Computed values

Q: What does r²SCAN give for Si at a Co site of the [001] Σ5 (310) symmetric tilt grain boundary in C1 (CaF2-type) CoSi2 (substituting on the most compressed Co site, one antisite atom per 0.89 nm²) (remark: not checked against measurements)?
A: The impurity segregation energy with respect to a substitutional lattice site in bulk CoSi2 (negative if bound) is 0.78 eV.

Task: estimate the rev-vdW-DF2 result for the reaction cyclo[CH2CH2CH2CHCH]* → cyclo[CH2CH2CHCHCH]* + H* on Mo/Si-terminated tetragonal MoSi2(110).
Answer: transition-state C–H bond length for the bond being broken 1.70 angstrom, magnitude of the imaginary frequency at the transition state in the rigid-slab approximation 780 cm^-1, q_ads(TS), net Bader charge -1.28 e and ZPE(TS) − ZPE(reactant state) -0.16 eV

Q: What does HSE06 + transition-state theory with a kT/h prefactor give for a regular Si-O bond near the interface of amorphous La2O3 on amorphous SiO2 (2.7 Å into the amorphous SiO2 from interface 1, total charge 0, reaction: Si-O + a free H atom → Si• + H-O) (remark: one path at one site in one model; an end point may not be fully relaxed; may include a change elsewhere in the stack; more than one step, with one saddle converged; not checked against measurements)?
A: The base-10 logarithm of the zero-point-corrected forward rate in s⁻¹ at 125 °C is 9.6 and the base-10 logarithm of the zero-point-corrected forward rate in s⁻¹ at 400 °C is 11.2.

Task: estimate the r2SCAN on HSE06 geometries result for the N_C–V_C complex in 3C-silicon carbide in F-43m (3C, q = 0, S = 1/2, approx. Cs point group).
Answer: total carbon spin population 0.36 electrons, total nitrogen spin population -0.01 electrons and total silicon spin population 0.65 electrons